{"compound": "TiW", "space_group": "Cmmm", "system": "partner: Cu(111), face: (0 1 0)", "method": "r²SCAN", "work of adhesion to Cu(111) by r2SCAN [J/m²]": 3.53, "wetting ratio with Cu(111) by r2SCAN": 1.127, "energy of the interface with Cu(111) by r2SCAN [J/m²]": 0.58}
{"compound": "N9 Sc1 Ti9", "space_group": "P-1, triclinic", "method": "r²SCAN", "work of adhesion to Cu(111) by r2SCAN [J/m²]": 1.44}